Computed values

crystal & system & functional & remark & result \\
\hline
an O vacancy with added N near the interface of amorphous SiO2 on amorphous InGaZnO4 & 0.7 Å into the amorphous InGaZnO4 from interface 2 & HISS & one site in one model; the same calculation in HSE06 missed its lab check & transition level above valence band of amorphous InGaZnO4 (+2/+1) 2.16 eV; transition level above valence band of amorphous InGaZnO4 (+1/-1) 2.46 eV \\
reaction CoCp(CO)2(g) + Si2H6(g) → CoSi2(s) + 5/2 C2H2(g) + 2 CO(g) + 3 H2(g) & - & ωB97M-V with measured sublimation enthalpies and rev-vdW-DF2's formation energy of the solid & this method missed its lab check & reaction enthalpy at 298 K 2.74 eV \\